Relaxed structures from a DFT study of one Na atom on free-standing monolayer 1H-MoSe2 with a vacancy of one Mo and all its six Se neighbours

They can include metastable forms and reference structures, such as a clean host or a free molecule. Learned potentials proposed many of the starting structures, and made any amorphous part.

A slab (Mo26NaSe48, net moment 1 μB), relaxed in r2SCAN+rVV10:
75
Lattice="14.8664 8.5831 0 -14.8664 8.5831 0 0 0 17" pbc="T T F"
Se -8.182 4.723 6.832
Se 1.563 4.75 6.789
Se 8.179 4.721 6.834
Se -1.566 4.752 6.781
Se -9.978 7.566 6.794
Se -6.606 7.591 6.848
Se 6.604 7.592 6.848
Se 9.97 7.559 6.788
Se -3.275 7.652 6.848
Se 0 7.724 6.83
Se 3.273 7.651 6.849
Se -4.99 10.501 6.847
Se 4.991 10.501 6.845
Se -1.62 10.641 6.848
Se 1.617 10.643 6.848
Se -3.326 13.436 6.8
Se 3.32 13.435 6.798
Se 2.89 1.674 6.896
Se -4.844 4.659 6.856
Se 4.843 4.658 6.857
Se 11.966 10.247 6.896
Se -8.403 10.443 6.855
Se 8.401 10.445 6.855
Se -0.01 13.842 6.882
Mo -1.266 2.974 8.477
Mo 1.267 2.963 8.482
Mo -6.535 5.658 8.493
Mo -3.237 5.703 8.484
Mo 3.239 5.7 8.486
Mo 6.533 5.658 8.495
Mo -0.001 5.789 8.485
Mo -11.682 8.203 8.481
Mo 11.656 8.202 8.485
Mo -8.309 8.539 8.488
Mo 8.309 8.537 8.488
Mo -4.958 8.581 8.493
Mo 4.955 8.583 8.493
Mo -1.632 8.683 8.493
Mo 1.63 8.686 8.491
Mo -10.126 11.312 8.493
Mo 10.122 11.313 8.494
Mo -6.696 11.41 8.495
Mo 6.693 11.413 8.495
Mo -3.319 11.501 8.487
Mo 3.32 11.5 8.485
Mo -0.005 11.69 8.49
Mo -5.01 14.27 8.489
Mo 5.007 14.273 8.487
Mo -1.92 14.6 8.483
Mo 1.908 14.606 8.472
Se 2.818 1.631 10.103
Se -4.836 4.663 10.13
Se 4.837 4.661 10.13
Se -6.61 7.594 10.136
Se -3.273 7.646 10.133
Se 3.271 7.646 10.132
Se 6.606 7.594 10.136
Se 0 7.719 10.148
Se 12.05 10.201 10.096
Se -8.403 10.437 10.134
Se 8.401 10.439 10.134
Se -4.985 10.503 10.137
Se 4.983 10.504 10.138
Se -1.623 10.644 10.136
Se 1.621 10.647 10.134
Se -0.006 13.925 10.107
Na 0.003 0.025 10.219
Se -8.187 4.726 10.15
Se -1.565 4.744 10.17
Se 1.563 4.743 10.168
Se 8.182 4.723 10.151
Se -9.986 7.569 10.167
Se 9.973 7.563 10.173
Se -3.318 13.436 10.162
Se 3.31 13.443 10.156

A slab (Mo26NaSe48, net moment 1 μB), relaxed in r2SCAN+rVV10:
75
Lattice="14.8664 8.5831 0 -14.8664 8.5831 0 0 0 17" pbc="T T F"
Se -8.198 4.733 6.848
Se -1.566 4.745 6.816
Se 1.567 4.748 6.813
Se -9.964 7.599 6.808
Se 9.974 7.568 6.816
Se -3.328 13.433 6.813
Se 3.303 13.412 6.808
Se -2.894 1.67 6.911
Se 2.925 1.71 6.911
Se -4.85 4.663 6.873
Se 4.859 4.682 6.872
Se 8.189 4.727 6.854
Se -6.597 7.594 6.865
Se -3.278 7.644 6.868
Se 3.279 7.646 6.868
Se 6.607 7.599 6.867
Se 0 7.71 6.855
Se -8.384 10.457 6.873
Se -4.982 10.503 6.868
Se 4.991 10.498 6.865
Se 8.402 10.452 6.873
Se -1.625 10.616 6.873
Se 1.618 10.615 6.874
Se -0.018 13.778 6.912
Mo -4.744 2.738 8.514
Mo 4.76 2.757 8.504
Mo -1.267 2.953 8.501
Mo 1.263 2.962 8.504
Mo -9.891 5.71 8.49
Mo -6.545 5.664 8.51
Mo -3.25 5.701 8.509
Mo 3.249 5.701 8.509
Mo 6.544 5.669 8.515
Mo 0.003 5.781 8.512
Mo 11.675 8.204 8.501
Mo -11.662 8.287 8.473
Mo -8.304 8.54 8.499
Mo 8.304 8.546 8.508
Mo -4.955 8.582 8.515
Mo 4.957 8.583 8.514
Mo -1.638 8.664 8.516
Mo 1.639 8.665 8.514
Mo -6.685 11.414 8.513
Mo 6.689 11.418 8.51
Mo -3.314 11.501 8.509
Mo 3.318 11.504 8.499
Mo -0.008 11.665 8.504
Mo -5.005 14.273 8.51
Mo 1.859 14.538 8.473
Mo -1.935 14.59 8.503
Se 2.862 1.653 10.111
Se 12.047 10.209 10.125
Se -8.394 10.446 10.146
Se 1.623 10.629 10.147
Se -0.001 13.859 10.109
Na -0.02 0.018 10.17
Se -8.213 4.741 10.154
Se -4.85 4.668 10.153
Se -1.569 4.735 10.187
Se 1.571 4.737 10.192
Se 4.853 4.676 10.152
Se -9.996 7.59 10.166
Se -6.612 7.597 10.154
Se -3.28 7.639 10.16
Se 3.279 7.642 10.159
Se 6.611 7.603 10.159
Se 9.98 7.573 10.186
Se 0.001 7.709 10.173
Se 8.398 10.448 10.154
Se -4.979 10.505 10.159
Se 4.981 10.51 10.154
Se -1.624 10.625 10.153
Se -6.675 13.31 10.172
Se -3.318 13.436 10.192
Se 3.295 13.444 10.167

A slab (Mo26Se48, net moment 2 μB), relaxed in r2SCAN+rVV10:
74
Lattice="14.8664 8.5831 0 -14.8664 8.5831 0 0 0 17" pbc="T T F"
Se -8.207 4.738 6.846
Se -1.572 4.733 6.822
Se 1.566 4.748 6.812
Se 8.189 4.729 6.838
Se -9.973 7.605 6.827
Se 9.981 7.579 6.822
Se -0.002 7.709 6.839
Se -3.329 13.434 6.812
Se 3.294 13.417 6.827
Se -2.841 1.64 6.895
Se 2.898 1.709 6.9
Se -4.847 4.664 6.857
Se 4.854 4.682 6.855
Se -6.597 7.592 6.855
Se -3.276 7.646 6.853
Se 3.277 7.646 6.854
Se 6.607 7.597 6.853
Se 8.403 10.449 6.857
Se -8.386 10.452 6.858
Se -4.984 10.504 6.854
Se 4.992 10.5 6.855
Se -1.628 10.62 6.856
Se 1.621 10.619 6.859
Se -0.032 13.801 6.901
Mo -4.744 2.738 8.5
Mo 4.762 2.763 8.5
Mo -1.249 2.938 8.5
Mo 1.261 2.966 8.5
Mo -9.893 5.711 8.499
Mo -6.543 5.658 8.5
Mo -3.254 5.707 8.501
Mo 3.252 5.706 8.5
Mo 6.544 5.665 8.5
Mo 9.856 5.692 8.499
Mo -0.002 5.784 8.501
Mo 11.698 8.195 8.5
Mo -11.664 8.32 8.499
Mo -8.29 8.543 8.499
Mo 8.297 8.547 8.5
Mo -4.953 8.583 8.5
Mo 4.957 8.58 8.5
Mo -1.634 8.666 8.501
Mo 1.633 8.665 8.5
Mo -6.688 11.419 8.5
Mo 6.694 11.419 8.5
Mo -3.316 11.496 8.5
Mo 3.322 11.49 8.499
Mo -0.012 11.659 8.5
Mo 1.83 14.523 8.499
Mo -1.938 14.59 8.499
Se 2.899 1.708 10.098
Se -4.848 4.664 10.144
Se 4.855 4.682 10.145
Se -6.598 7.593 10.144
Se -3.277 7.646 10.147
Se 3.277 7.646 10.146
Se 6.607 7.597 10.147
Se 12.024 10.222 10.104
Se 8.402 10.448 10.144
Se -8.386 10.452 10.14
Se -4.984 10.505 10.146
Se 4.992 10.499 10.144
Se -1.628 10.621 10.145
Se 1.621 10.619 10.141
Se -0.031 13.799 10.097
Se -8.208 4.738 10.153
Se -1.573 4.733 10.179
Se 1.567 4.747 10.188
Se 8.19 4.729 10.161
Se -9.973 7.605 10.171
Se 9.981 7.578 10.178
Se -0.001 7.709 10.162
Se -3.329 13.435 10.188
Se 3.294 13.416 10.172
